Computed values

A15 Ta3Si in Pm-3n, no. 223
functional: SCAN
remark: doubtful
density of states N(E) averaged over approximately E_F ± 0.4 eV: 0.861 states/eV per atom

WTiO4 (tungsten titanium oxide) in Pnc2, no. 30, Ti_W×, 24-atom host supercell
functional: r2SCAN meta-GGA
density of states N(E) averaged over approximately E_F ± 0.4 eV: 0.457 states/eV per atom

Co2HfSi2 (cobalt hafnium silicide) in I4/mmm, no. 139, In_Si, 25% In doping
functional: DFT (PBEsol)
density of states N(E) averaged over approximately E_F ± 0.4 eV: 0.638 states/eV per atom

Ru3Sb in Pm-3m
functional: DFT (PBEsol)
density of states N(E) averaged over approximately E_F ± 0.4 eV: 1.558 states/eV per atom

Mn6InGaC2 (manganese indium gallium carbide) in Fm-3m, no. 225
functional: DFT (PBEsol)
density of states N(E) averaged over approximately E_F ± 0.4 eV: 0.918 states/eV per atom
spin polarization around the Fermi energy: -28.78 %
maximum local spin moment: 1.241 μ_B

VMoSSe3 in P3m1, no. 156, neutral vanadium on the molybdenum site, 24-atom host supercell
functional: PBE+D3(BJ)
density of states N(E) averaged over approximately E_F ± 0.4 eV: 0.459 states/eV per atom
spin polarization around the Fermi energy: -18.90 %
net spin magnetization integrated over the cell: 3.206 μ_B
maximum local spin moment: 0.752 μ_B

ScFeGe in P31m, Cr substituting for Fe, 1 in 9
functional: DFT (PBE)
density of states N(E) averaged over approximately E_F ± 0.4 eV: 0.859 states/eV per atom
spin polarization around the Fermi energy: -37.80 %
net spin magnetization integrated over the cell: 17.25 μ_B
maximum local spin moment: 2.355 μ_B

3R-NbS2
functional: PBE+D3(BJ)
remark: doubtful
density of states N(E) averaged over approximately E_F ± 0.4 eV: 0.683 states/eV per atom